With DFT (PBE), we obtain for WGe₂SiO₈ (C2, no. 5) (remark: doubtful: it includes the strain energy of another functional's geometry) a formation energy of -1.76 eV per atom.
Calculations on ordered PbSe₀.₅Te₀.₅ (R-3m, no. 166) with DFT (PBE) yield an average volume per atom of 32.4 Å3/atom.
Calculations on a 2D sheet of platinum disulfide with hybrid DFT (HSE06) yield a VBM depth below vacuum of 7.04 eV.
Calculations on Li₅AgO₂S (P4/mmm, no. 123) with MACE-MPA-0 (machine-learned potential) yield a formation energy of -1.44 eV per atom.
Calculations on HfNb2MoN4 (P2/m) (+3% biaxial strain in the (001) plane, other dimensions held) with MACE-MPA-0 (machine-learned potential) yield a strain energy per atom of 35.95 meV atom⁻¹ and a mean in-plane normal stress in the tension-positive convention of 15.40 GPa.
Calculations on In₄P₂AsSb (P-4m2, no. 115) ((001)-plane biaxial strain: -0.75%) with DFT (PBEsol) yield a lowest q = 0 optical phonon frequency ν_opt (minus sign if imaginary) of 38.99 cm^-1.
Calculations on Pb₂CaI₆ (P3m1, no. 156) with DFT-LDA (remark: doubtful: it includes the strain energy of another functional's geometry) yield a formation energy of -1.30 eV per atom.
With DFT (PBE), we obtain for Cu₂MgSiO₄ (P-3m1, no. 164) (at 6 GPa) a lattice parameter along the a axis of 2.895 angstrom, a c of 11.59 angstrom, a crystal density of 4.807 g/cc, a mean NN distance of 1.839 angstrom, a distance from silicon to the closest atom in its first coordination shell of 1.890 angstrom and a longest Si bond length in the first coordination shell of 1.890 angstrom.